{"compound": "dissociation of CH2OH* into HCHO* and H* on N-terminated ε-TaN(10-11)", "method": "rev-vdW-DF2", "remark": "this method missed its lab check", "activation barrier from the adsorbed reactant [eV]": 0.36}
{"compound": "reaction Al(Me-amd)(CH3)2* → Al(CH3)2* + Me-amd* on Al/Cu-terminated θ-CuAl2(101)", "system": "Me-amd: N,N'-dimethylacetamidinate", "method": "optB88-vdW//rev-vdW-DF2", "remark": "the same calculation in rev-vdW-DF2 missed its lab check; the top lies below the separated reactants or products", "activation barrier from the adsorbed reactant [eV]": 0.16, "energy of the transition state relative to the gas-phase reactant [eV]": -1.31}
{"compound": "the reaction Ir(C2H4)2(acac)* → Ir(C2H4)2* + acac* on Ir(211) precovered with 7.7 CO per nm²", "system": "1.82 nm² cell, acac: acetylacetonate", "method": "RPBE//rev-vdW-DF2", "remark": "the barrier may be too high, as the path starts above the reactants' lowest state; DFT didn't follow the whole path; the reactant is unbound in this method, so this means little", "activation barrier from the adsorbed reactant [eV]": 0.84}
{"compound": "the reaction Rh(acac)(CO)2* → Rh(CH3C(O)CHC(CH2)O)(CO)2* + H* on Rh(111) precovered with 5.1 C2H5 per nm²", "system": "1.57 nm² cell, acac: acetylacetonate", "method": "optB88-vdW//rev-vdW-DF2", "remark": "the same calculation in rev-vdW-DF2 missed its lab check on clean surfaces' barriers; the barrier may be too high, as the path starts above the reactants' lowest state", "activation barrier from the adsorbed reactant [eV]": 2.45, "energy of the transition state relative to the gas-phase reactant [eV]": 0.79, "energy of the transition state less that on the clean surface, both relative to the gas [eV]": 3.63}
{"compound": "*SiH2SiH2SiH2 → *SiH2SiH2 + *SiH2 on the Si-terminated (110) facet of Mo5Si3", "method": "rev-vdW-DF2", "remark": "this method missed its lab check; the saddle has no imaginary mode on a rigid slab", "activation barrier from the adsorbed reactant [eV]": 0.85}
{"compound": "reaction Al(CH3)2Cl* → Al(CH3)2* + Cl* on Al-terminated Al3Ti(110) precovered with 10.0 Cl per nm²", "system": "cell cross-section 1.4 nm^2", "method": "r2SCAN+rVV10//rev-vdW-DF2", "remark": "the same calculation in rev-vdW-DF2 missed its lab check on clean surfaces' barriers; the surface itself rearranges; the layer rearranges into a lower form than its reference; an adsorbed state may be short-lived; counts from the reactant's rearranged layer; may include a further rebuilding of the surface; the reactant is unbound in this method, so this means little", "activation barrier from the adsorbed reactant [eV]": 0.10}
{"compound": "adsorbed SiH2Cl2 → adsorbed SiHCl2 + adsorbed H on Co/Si-terminated CoSi(100) bearing 0.6 iPr-dad ligands per nm²", "system": "1.56 nm² cell, iPr-dad: 1,4-diisopropyl-1,4-diazabutadiene", "method": "r2SCAN+rVV10//rev-vdW-DF2", "remark": "the same calculation in rev-vdW-DF2 missed its lab check on clean surfaces' barriers; the energy of spin polarization is rev-vdW-DF2's; an adsorbed state may be short-lived; the slab's lower magnetic state isn't used", "activation barrier from the adsorbed reactant [eV]": 0.32}
{"compound": "reaction Si3H8* → SiH3SiHSiH3* + H* on Si-terminated MnP-type RhSi(011) (axes b < a < c) precovered with 4.4 CH2CHCH2 per nm²", "system": "cell cross-section 1.58 nm^2", "method": "optB88-vdW//rev-vdW-DF2", "remark": "the same calculation in rev-vdW-DF2 missed its lab check on clean surfaces' barriers; the saddle has no imaginary mode on a rigid slab; the barrier may be too low, as DFT didn't follow the whole path", "activation barrier from the adsorbed reactant [eV]": 1.49, "energy of the transition state relative to the gas-phase reactant [eV]": 0.88}
{"compound": "N(CH3)2(ads) → CH3NCH2(ads) + H(ads) on RuAl(110) with mixed Al/Ru termination", "method": "rev-vdW-DF2", "remark": "this method missed its lab check", "activation barrier from the adsorbed reactant [eV]": 0.27}
{"compound": "H transfer from adsorbed CH3C(CH2)NCHCH to the Ni/Si-terminated NiSi(010) surface (unit cell with b < a < c) to give CH2C(CH2)NCHCH* and H*", "method": "optB88-vdW//rev-vdW-DF2", "remark": "the same calculation in rev-vdW-DF2 missed its lab check", "activation barrier from the adsorbed reactant [eV]": 0.80}
{"compound": "reaction RuCp2* → Ru(Cp)* + (Cp)* on Ru(10-15) precovered with 8.9 NH per nm²", "system": "cell cross-section 1.69 nm^2", "method": "r2SCAN+rVV10//rev-vdW-DF2", "remark": "the same calculation in rev-vdW-DF2 missed its lab check on clean surfaces' barriers", "activation barrier from the adsorbed reactant [eV]": 1.34, "energy of the transition state relative to the gas-phase reactant [eV]": 0.29}
{"compound": "splitting of Co(CO)3(NO)* into Co(CO)3* and NO* on the silicon-terminated (111) face of CoSi2 already carrying 5.4 adsorbed nitrogen atoms per square nanometer", "system": "cell cross-section 1.12 nm^2", "method": "optB88-vdW//rev-vdW-DF2", "remark": "the same calculation in rev-vdW-DF2 missed its lab check on clean surfaces' barriers; the surface itself rearranges; the layer rearranges into a higher form than its reference, and a lower one may exist; the layer has a lower arrangement that the search missed; the barrier may be too high, as the path starts above the reactants' lowest state; the saddle has no imaginary mode on a rigid slab; may include a further rebuilding of the surface; the layer is metastable", "activation barrier from the adsorbed reactant [eV]": 0.85}
{"compound": "the reaction CH3N(C)CHCHO* → CH3N(C)CHCO* + H* on Co(0001)", "method": "RPBE//rev-vdW-DF2", "activation barrier from the adsorbed reactant [eV]": 0.94}
{"compound": "decomposition of AlI3* to AlI2* + I* over Al/Sc-terminated Al3Sc(111) in the presence of preadsorbed atomic chlorine (8.6 atoms/nm²)", "system": "cell cross-section 1.16 nm^2", "method": "RPBE//rev-vdW-DF2", "remark": "the saddle has no imaginary mode on a rigid slab; the reactant is unbound in this method, so this means little", "activation barrier from the adsorbed reactant [eV]": 1.45}
{"compound": "reaction Pt(CH2CHCH2)2* → Pt(CH2CHCH2)* + CH2CHCH2* on Si-terminated PtSi(011) (axes b < a < c) precovered with 2.5 H per nm²", "system": "cell cross-section 1.58 nm^2", "method": "r2SCAN+rVV10//rev-vdW-DF2", "remark": "the same calculation in rev-vdW-DF2 missed its lab check on clean surfaces' barriers; the saddle is mainly another motion than the bond's breaking", "activation barrier from the adsorbed reactant [eV]": 0.48, "energy of the transition state relative to the gas-phase reactant [eV]": -3.85, "energy of the transition state less that on the clean surface, both relative to the gas [eV]": 0.03}
{"compound": "SiH3N(CH3)2(ads) → SiH2N(CH3)2(ads) + H(ads) over F-precovered (12.3 per nm²) Ru/Si-terminated RuSi(110) of the CsCl type", "system": "cell cross-section 0.97 nm^2", "method": "r2SCAN+rVV10//rev-vdW-DF2", "remark": "the same calculation in rev-vdW-DF2 missed its lab check on clean surfaces' barriers; the surface itself rearranges; the layer rearranges into a lower form than its reference; an adsorbed state may be short-lived; it may split as it lands; the layer has a lower arrangement that the search missed; counts from the reactant's rearranged layer; may include a further rebuilding of the surface", "activation barrier from the adsorbed reactant [eV]": 0.54}